Crystal & System & Method & Remark & Reaction energy of the ligand's uptake [eV] \\
\hline
AlF$_{3}$ in the amorphous phase & reaction Al(hfac)* + F* + Hhfac(g) → Al(hfac)2* + HF(g) at a top Al atom (originally bonded to 5 F), surface unit cell of 1.39 nm² & r²SCAN+rVV10 & not checked against measurements; crowded by its periodic images; one site of one small amorphous model & -0.25 \\
amorphous Al$_{2}$O$_{3}$ with 7.2 F/nm² & reaction Al* + F* + HCl(g) → AlCl* + HF(g) at a top Al atom (originally bonded to 2 O and 2 F), surface unit cell of 1.11 nm² & r²SCAN+rVV10 & not checked against measurements; one patch of a glass that a learned potential made; the surface is metastable, as it has a lower form & 0.24 \\
HfO$_{2}$($\bar{1}$11) (monoclinic, chlorinated surface, 9.2 Cl/nm²) & reaction Hf* + Cl* + iPrOH(g) → Hf(OiPr)* + HCl(g) at a top Hf atom (originally bonded to 4 O and 3 Cl), surface unit cell of 1.31 nm² & r²SCAN+rVV10 & not checked against measurements; a state may be metastable; includes the strain of a crowded layer; may include a rearrangement of the surface & -0.39 \\
surface-fluorinated monoclinic HfO$_{2}$($\bar{1}$11) (F coverage: 18.3 atoms/nm²) & reaction HfH* + F* + SiH4(g) → HfH2* + SiH3F(g) at a top Hf atom (originally bonded to already come out onto the surface, 6.3 Å from its site, and has 6 F), with surface reconstruction, 1.31 nm² surface cell & r²SCAN+rVV10 & not checked against measurements; the surface has many rebuilt forms, and lower ones may exist; the surface is metastable, as it has a lower form & 1.04 \\
CoCl$_{2}$ (10$\bar{1}$4) surface & reaction Co(PEt3)* + PEt3(g) → Co(PEt3)2* at a top Co atom (originally bonded to 5 Cl), surface unit cell of 1.49 nm² & rev-vdW-DF2//r²SCAN+rVV10 & not checked against measurements; another spin state is close in energy; crowded by its periodic images; its electronic state is in doubt & -0.80 \\
fluorinated β-Ga$_{2}$O$_{3}$(010) with 11.6 F/nm² & reaction Ga* + PMe3(g) → Ga(PMe3)* at a top Ga atom (originally bonded to 3 F and 2 O), surface unit cell of 1.37 nm² & ωB97M-V//r²SCAN+rVV10 & not checked against measurements; the surface is metastable, as it has a lower form & -2.39 \\
LaF$_{3}$ (0001) surface & reaction La* + F* + Si(CH3)3(OCH3)(g) → La(OCH3)* + SiF(CH3)3(g) at a top La atom (originally bonded to 9 F), surface unit cell of 1.33 nm² & HSE06-D3(BJ)//r²SCAN+rVV10 & not checked against measurements & -0.02 \\
fluorinated wurtzite ZnO(10-10), with 11.9 F per nm² & reaction Zn(HCOO)* + F* + HCOOH(g) → Zn(HCOO)2* + HF(g) at a top Zn atom (originally bonded to 4 F and 1 O), 1.34 nm² cell & RPBE//r²SCAN+rVV10 & not checked against measurements; the surface is metastable, as it has a lower form & -0.07 \\